DFT results

r²SCAN gives Au₅Zn₂Al₂ (#12) a volume of 16.7 Å³/atom.